First-principles data

Formula	Space group	Case	Method	Remark	Result
4H-silicon carbide	P63mc, hexagonal	Si–Ti defect pair (Si(C)–Ti(Si)), 4H polytype, charge +3, spin 1/2, on the quasi-cubic site of C and the quasi-cubic site of Si, about Cs symmetry, nucleus: Si with 3 C at 1.78 to 1.88 Å and 1 Ti at 2.25 Å, 2.25 Å from the atom with the most spin	r2SCAN on HSE06 geometries	the ground state is unsure	atomic spin population (Voronoi partitioning) -0.021 electrons
In-Ga-Zn oxide (amorphous, 3:2:1 metal atomic ratio)	-	Zn atom (bonded to 4 O; 3.53 Å from the defect) at interstitial H (charge -1; as a hydroxyl; nearest metals Ga at 2.3 Å, In at 2.5 Å, Ga at 2.5 Å, In at 2.6 Å and In at 2.9 Å)	LAK on r2SCAN geometries	such values missed their lab check; a learned potential made the glass; metals trap two of the electrons, and in HSE06 such forms are almost never as stable as charge +1; includes a lasting rearrangement of the glass	QCC C_Q for Zn-67 -23.6 MHz
BeO, layered hexagonal, buckling suppressed by constraint, Mg dopant on 4.17% of cation sites	-	stress-free, one quasi-random Be46Mg2O48 cell	DFT (LDA)	not checked against measurements	relative energy (wurtzite phase = 0) 321.4 meV per formula unit
elementary step *H2O2 → *OOH + *H on Ir(111) in the presence of 1.9 adsorbed MeCp per nm²	-	1.61 nm² cell	optB88-vdW//rev-vdW-DF2	the same calculation in rev-vdW-DF2 missed its lab check on clean surfaces' barriers	activation energy from the adsorbed reactant 0.43 eV